Rb2Cu2TiTe4 [P42/mcm] / TASK / TASK-calculated energy separation between the lowest direct gap and the fundamental gap 0.09 eV